Calculated properties

We ran optB86b-vdW on HfTiSn2S8 (space group C2/m) (remark: doubtful: it includes the strain energy of another functional's geometry) and found that its mixing energy relative to TiSnS<sub>4</sub> and HfSnS<sub>4</sub> in the Imma structure is 2.716 meV/atom.

We ran DFT (PBEsol) on As<sub>2</sub>Na<sub>2</sub>Pt (space group Cmcm) (remark: doubtful: it relaxed to a cell whose proportions differ from the given one's by over 8%) and found that its atomic volume is 21.4 Å^3/atom.

We ran DFT (PBE) on a film, in (010) orientation, of IrNiSi<sub>2</sub> (approximately 12 Å thick, indexed in the ordered unit cell, with Co on the outermost Ir sites) and found that its workfunction is 4.35 eV.

We ran DFT (PBE) on a neutral native platinum interstitial (Pt<sub>i</sub>) in Pt (27-site supercell, all Δμ = 0 relative to the elemental phases) and found that its formation enthalpy is 7.62 eV.

When C<sub>4</sub>NbW<sub>3</sub> (space group Pm-3m) is calculated with DFT (PBEsol), the E<sub>form</sub> is -0.02 eV atom⁻¹.

We ran optB86b-vdW on Ge<sub>2</sub>Si<sub>4</sub>W<sub>3</sub>(100) (space group Fmm2) (slab thickness = 9.2 Å) and found that its workfunction is 4.57 eV.

We ran DFT (r2SCAN) on ordered Pb<sub>2</sub>SnSe<sub>0.5</sub>S<sub>0.5</sub>Te<sub>2</sub> (space group Cm) and found that its atomic volume is 32.3 Å^3/atom.

When the (010) surface of Li2MnO2F (space group Cc) (13.1 Å film) is calculated with MS2, the electron affinity is 3.43 eV.

When the (111) surface of Pd (space group Fm-3m) (8.9 Å film) is calculated with PET-OMat-S (machine-learned potential), the E<sub>surf</sub> is 1.27 J/m^2. In experiments on Pd (fcc, Fm-3m), the mean surface energy is 2.1 J/m².

When an atomically thin sheet of Hf<sub>2</sub>Se<sub>6</sub>Zr (space group C2/m) (1L) is calculated with MACE-MPA-0+D3(BJ) (machine-learned potential), the cleavage energy is 0.43 J/m^2.

When TiTaO4 (space group Cmmm) is calculated with DFT (PBEsol) (remark: doubtful), the mean density of states in a window of roughly ±0.4 eV centred on E<sub>F</sub> is 0.477 states/eV per atom and the near-E<sub>F</sub> spin polarization is 33.20 %.

When As<sub>2</sub>B<sub>6</sub>N<sub>3</sub>P (space group P31m) is calculated with mBJ, the calculated band gap is 0.67 eV.

We ran DFT (r2SCAN) on a neutral vacancy on the magnesium sublattice (V<sub>Mg</sub>) (next to 10 Mg and 2 Sb) in AgMg<sub>14</sub>Sb (space group P-6m2) (32-atom simulation cell) and found that its mean radial displacement of the defect's first coordination shell (positive outward) is -0.044 Å and its maximum host-atom displacement is 0.127 Å.

When tetragonal Mn2CeGe2(100) surface (space group No. 139) (film 3.9 angstroms in thickness) is calculated with DFT (PBEsol) (remark: doubtful), the mean density of states in a window of roughly ±0.2 eV centred on E<sub>F</sub> is 1.532 states/eV per atom, the near-E<sub>F</sub> spin polarization is -60.07 % and the maximum local spin moment is 2.472 μ_B.

When GeO<sub>4</sub>Ti (space group P-42<sub>1</sub>m) is calculated with DFT (r2SCAN), the calculated widest DOS gap near the Fermi level E<sub>F</sub> is 1.966 eV and the calculated HOMO-LUMO energy gap ΔE<sub>HL</sub> is 1.966 eV.

We ran DFT (PBE) on B<sub>2</sub>FeNi(010) (space group Amm2) (slab thickness = 4.4 Å) and found that its workfunction is 4.69 eV.

We ran DFT (PBEsol) on B<sub>4</sub>PSb<sub>3</sub> (space group P-43m) (remark: doubtful) and found that its mean electronic dielectric constant ε<sub>∞</sub> is 11.58 and its orientationally averaged refractive index in the long-wavelength limit is 3.404.

When the (010) surface of Ba2LaNbO6 (space group C2/m) (6.1 Å film) is calculated with DFT (PBE), the electron affinity is 2.35 eV.

When the (0001) surface of akimotoite (MgSiO3) (space group R-3) (18.3 Å film) is calculated with rigid-ion Morse (force field), the E<sub>surf</sub> is 1.51 J/m^2.

When a film, in (110) orientation, of CHf (thickness ≈ 14 Å) is calculated with DFT (r2SCAN), the calculated band gap is 0.00 eV.

When the (100) surface of ε-Ti2N (space group P42/mnm) (9.9 Å film) is calculated with DFT (PBE), the E<sub>surf</sub> is 2.76 J/m^2.

We ran DFT (PBEsol) on silicon incorporated on the aluminum sublattice (Si<sub>Al</sub>) in AlCGaO (space group P3m1) (1-in-9 replacement) and found that its substitutional energy is 1.67 eV.

We ran rev-vdW-DF2 on an atomically thin sheet of ordered SnS<sub>0.5</sub>Se<sub>0.5</sub> (space group Amm2) (2 ML) and found that its average electron effective mass is 0.11 m_e.

When As<sub>2</sub>CaMg<sub>2</sub> (space group C2/m) is calculated with DFT (PBE), the maximum zone-centre vibrational frequency of the computational cell is 321.4 cm^-1.